Crystal	Space group	Functional	Result
LiLuTl2	No. 225	PBEsol	electron-phonon-coupling-weighted log-average phonon energy 8.1 meV; product λ⟨ω²⟩ of EPC constant and mean square phonon frequency 37 meV²
LuCuSn	P63mc	PBEsol	electron-phonon-coupling-weighted log-average phonon energy 13.6 meV; product λ⟨ω²⟩ of EPC constant and mean square phonon frequency 20 meV²
LiCoTe2	No. 164	PBEsol	electron-phonon-coupling-weighted log-average phonon energy 15.6 meV; product λ⟨ω²⟩ of EPC constant and mean square phonon frequency 103 meV²
Hf3NbPb2C2	No. 156	PBEsol	electron-phonon-coupling-weighted log-average phonon energy 16.1 meV; defect-free London length λL 53 nm; ξ_clean 431 nm; Fermi-surface variation of the superconducting energy gap Δ 140 %; product λ⟨ω²⟩ of EPC constant and mean square phonon frequency 393 meV²
CaBiTe2	No. 123	PBEsol	electron-phonon-coupling-weighted log-average phonon energy 6.1 meV; defect-free London length λL 39 nm; ξ_clean 370 nm; Fermi-surface variation of the superconducting energy gap Δ 122 %; product λ⟨ω²⟩ of EPC constant and mean square phonon frequency 51 meV²
BaCu2P2	No. 139	PBEsol	electron-phonon-coupling-weighted log-average phonon energy 14.5 meV; defect-free London length λL 52 nm; ξ_clean 475 nm; Fermi-surface variation of the superconducting energy gap Δ 55 %; product λ⟨ω²⟩ of EPC constant and mean square phonon frequency 211 meV²
Na2PtH3	No. 71	PBEsol	electron-phonon-coupling-weighted log-average phonon energy 35.9 meV; product λ⟨ω²⟩ of EPC constant and mean square phonon frequency 2074 meV²
Ir3Be2Si	P-3m1	r²SCAN	electron-phonon-coupling-weighted log-average phonon energy 23.2 meV; electron–phonon coupling constant times mean square phonon energy in r2SCAN 167 meV²
ThHg2	No. 194	PBEsol	electron-phonon-coupling-weighted log-average phonon energy 7.7 meV; product λ⟨ω²⟩ of EPC constant and mean square phonon frequency 24 meV²
BaPdPtZn2	No. 107	PBEsol	electron-phonon-coupling-weighted log-average phonon energy 9.0 meV; product λ⟨ω²⟩ of EPC constant and mean square phonon frequency 42 meV²
Lu2ZrSb2	No. 129	PBEsol	electron-phonon-coupling-weighted log-average phonon energy 12.2 meV; product λ⟨ω²⟩ of EPC constant and mean square phonon frequency 66 meV²
Mo5Re3	No. 115	PBEsol	electron-phonon-coupling-weighted log-average phonon energy 17.2 meV; defect-free London length λL 59 nm; ξ_clean 13 nm; Fermi-surface variation of the superconducting energy gap Δ 32 %; product λ⟨ω²⟩ of EPC constant and mean square phonon frequency 445 meV²
CaNbN2	No. 166	PBEsol	electron-phonon-coupling-weighted log-average phonon energy 22.4 meV; defect-free London length λL 58 nm; ξ_clean 15 nm; Fermi-surface variation of the superconducting energy gap Δ 20 %; product λ⟨ω²⟩ of EPC constant and mean square phonon frequency 1364 meV²
Ba5SrPtHg2	No. 107	PBEsol	electron-phonon-coupling-weighted log-average phonon energy 5.6 meV; product λ⟨ω²⟩ of EPC constant and mean square phonon frequency 16 meV²
La2GaAl2Sn	Imm2	PBEsol	electron-phonon-coupling-weighted log-average phonon energy 10.9 meV; defect-free London length λL 78 nm; ξ_clean 1341 nm; product λ⟨ω²⟩ of EPC constant and mean square phonon frequency 86 meV²
rock-salt mercury polonide	-	PBEsol	electron-phonon-coupling-weighted log-average phonon energy 4.1 meV; defect-free London length λL 41 nm; ξ_clean 135 nm; Fermi-surface variation of the superconducting energy gap Δ 51 %; product λ⟨ω²⟩ of EPC constant and mean square phonon frequency 38 meV²
Ba2AgAu	No. 38	PBEsol	electron-phonon-coupling-weighted log-average phonon energy 7.1 meV; product λ⟨ω²⟩ of EPC constant and mean square phonon frequency 20 meV²
CaRh3B2	No. 191	PBEsol	electron-phonon-coupling-weighted log-average phonon energy 25.4 meV; product λ⟨ω²⟩ of EPC constant and mean square phonon frequency 199 meV²
La3NiPd4	P-6	PBEsol	electron-phonon-coupling-weighted log-average phonon energy 10.0 meV; product λ⟨ω²⟩ of EPC constant and mean square phonon frequency 41 meV²
hafnium(III) nitride (HfN)	No. 194	PBEsol	electron-phonon-coupling-weighted log-average phonon energy 28.3 meV; defect-free London length λL 42 nm; ξ_clean 4832 nm; product λ⟨ω²⟩ of EPC constant and mean square phonon frequency 593 meV²
Sc2TaWC4	No. 166	PBEsol	electron-phonon-coupling-weighted log-average phonon energy 22.2 meV; defect-free London length λL 75 nm; ξ_clean 35 nm; Fermi-surface variation of the superconducting energy gap Δ 47 %; product λ⟨ω²⟩ of EPC constant and mean square phonon frequency 1355 meV²
CaPtH2	No. 123	PBEsol	electron-phonon-coupling-weighted log-average phonon energy 23.4 meV; defect-free London length λL 34 nm; ξ_clean 1678 nm; product λ⟨ω²⟩ of EPC constant and mean square phonon frequency 2019 meV²
Li3IrAl2	No. 164	PBEsol	electron-phonon-coupling-weighted log-average phonon energy 17.5 meV; defect-free London length λL 43 nm; ξ_clean 335 nm; Fermi-surface variation of the superconducting energy gap Δ 42 %; product λ⟨ω²⟩ of EPC constant and mean square phonon frequency 363 meV²
Tl3Cu2Se3	No. 99	PBEsol	electron-phonon-coupling-weighted log-average phonon energy 7.1 meV; product λ⟨ω²⟩ of EPC constant and mean square phonon frequency 31 meV²